Crystal	System	Functional	Remark	ΔE$_{vac}$ vs. the unmodified surface (referenced to the potential deep in the slab) [eV]
1.9 HF/nm² adsorbed on hydroxylated monoclinic ZrO$_{2}$(001) with an initial bridging-OH coverage of 7.5 nm⁻²	1.07 nm² supercell	r2SCAN+rVV10	-	-0.12
fluorinated TiO$_{2}$ anatase (001) carrying 4.7 atop F per square nanometre, after each of 3.1 O per square nanometre was replaced by 2 F	1.28 nm² supercell	HSE06//r2SCAN+rVV10	a rebuilt layer, which a real surface needn't reach	0.27
clean p(2×2)-reconstructed Si(100) surface with asymmetric (buckled) dimers after uptake of 3.4 I atoms/nm²	1.18 nm² supercell	r2SCAN+rVV10	this method missed its lab check on level shifts	0.14
reconstructed, F-bearing fluorinated wurtzite ZnO(10$\bar{1}$0) after substitution of F for O (0.7 O sites per nm², 2 F per site)	1.34 nm² supercell	HSE06//r2SCAN+rVV10	-	0.01
GaN(0001) surface precovered with 3/4 ML OH and 1/4 ML H$_{2}$O atop Ga, with 3.8 HCl per nm² then adsorbed	1.05 nm² supercell	rev-vdW-DF2//r2SCAN+rVV10	a rebuilt layer, which a real surface needn't reach; the polar slab has an unscreened field; the starting surface has a lower form	0.29
F-bearing a-Al$_{2}$O$_{3}$ in a rearranged geometry after 1:2 exchange of O for F at 3.6 O sites/nm²	1.11 nm² supercell	r2SCAN+rVV10	a rebuilt layer, which a real surface needn't reach; one patch of a glass that a learned potential made	-0.25
O adsorbed at 0.7 per nm² on H-terminated Ge(110) (one H on each top Ge)	1.36 nm² supercell	r2SCAN+rVV10	this method missed its lab check on level shifts	0.16
a rearranged form of α-cristobalite SiO2(101) with NH2, after replacing 0.6 NH2 per nm² by F	1.63 nm² cell	HSE06//r2SCAN+rVV10	the surface is metastable, as it has a lower form	0.26
initially adsorbate-free monoclinic HfO$_{2}$(001) (restructured, HBr uptake of 11.4 molecules nm⁻²)	1.05 nm² supercell	HSE06//r2SCAN+rVV10	a rebuilt layer, which a real surface needn't reach	0.39
initially adsorbate-free β-Si$_{3}$N$_{4}$(0001) surface in a rearranged configuration, carrying adsorbed Cl at 12.0/nm²	1.50 nm² supercell	r2SCAN+rVV10	a rebuilt layer, which a real surface needn't reach	0.52
non-crystalline Si$_{2}$N$_{2}$O with surface densities of 1.7 NH$_{2}$, 3.4 OH and 3.4 NH per nm², after adsorbing 3.4 HCl per nm²	1.18 nm² supercell	rev-vdW-DF2//r2SCAN+rVV10	a rebuilt layer, which a real surface needn't reach; one patch of a glass that a learned potential made; the starting surface has a lower form	0.80
initially bare rutile SnO2(110), after replacing 1.6 O per nm² by S	1.29 nm² supercell	HSE06//r2SCAN+rVV10	sensitive to the slab's thickness	0.06
initially bare Si0.5Ge0.5(100), with buckled dimers (p(2×2)), after adsorbing 19.6 O per nm²	1.23 nm² cell	RPBE//r2SCAN+rVV10	a rebuilt layer, which a real surface needn't reach; one random arrangement of the alloy; r2SCAN+rVV10 missed its lab check on level shifts	-0.07
diamond(100)-(2×1), with one H on each dimer atom, after replacing 1.0 H per nm² by Br	1.01 nm² supercell	r2SCAN+rVV10	this method missed its lab check on level shifts	0.47
hydroxyl-terminated MgO(111) slab with 13.1 bridging OH per nm², modified by substituting F for 13.1 OH per nm²	0.92 nm² supercell	HSE06//r2SCAN+rVV10	-	4.40
restructured, hydroxylated tetragonal-phase SrTiO$_{3}$(001) slab, SrO-terminated, with OH bridging pairs of Sr and lattice OH, with 0.8 HF per square nanometre adsorbed	1.21 nm² supercell	HSE06//r2SCAN+rVV10	a rebuilt layer, which a real surface needn't reach	0.08
4H-SiC(000$\bar{1}$) with each top C singly capped by H, 12.2 H per nm² of which are replaced by F	0.98 nm² supercell	rev-vdW-DF2//r2SCAN+rVV10	a rebuilt layer, which a real surface needn't reach; on the hexagonally stacked one of this polytype's two terraces; r2SCAN+rVV10 missed its lab check on level shifts	4.19
a rearranged form of fluorinated hexagonal La2O3(0001), with F, after replacing 3.3 O per nm² by 2 F each	1.20 nm² cell	rev-vdW-DF2//r2SCAN+rVV10	a rebuilt layer, which a real surface needn't reach; the slab may be too thin	0.37
initially bare InP(110), after adsorbing 4.1 O per nm²	1.47 nm² cell	rev-vdW-DF2//r2SCAN+rVV10	a rebuilt layer, which a real surface needn't reach; r2SCAN+rVV10 missed its lab check on level shifts	-0.01
initially bare GaAs(110), after adsorbing 1.5 Br per nm²	1.35 nm² cell	HSE06//r2SCAN+rVV10	r2SCAN+rVV10 missed its lab check on level shifts	0.40
Br-for-NH$_{2}$ exchanged AlN(10$\bar{1}$0) at 2.2 per nm², with one NH$_{2}$ on each top Al and one H on each top N before the exchange	0.93 nm² supercell	r2SCAN+rVV10	-	0.96
surface obtained from bare rutile GeO$_{2}$(110) by removing 3.7 O per nm² and incorporating 2 Br for every O lost	1.07 nm² supercell	r2SCAN+rVV10	a rebuilt layer, which a real surface needn't reach; sensitive to the slab's thickness; this coverage is unstable against its neighbours, or a lower structure was missed	0.02